Calculations on hexagonal CrSi2 (space group P6422, hexagonal) (P = 1.5 GPa) with PET-OMat-S+D3(BJ) (machine-learned potential) yield a lowest zone-center optical phonon frequency (negative if imaginary) of 217.7 cm^-1.